Simulation summary

- ScAs (#194), Ti$_\text{Sc}$, 1 out of 16: DFT (PBEsol) density of states within about 0.4 eV of the Fermi energy 0.274 states/eV per atom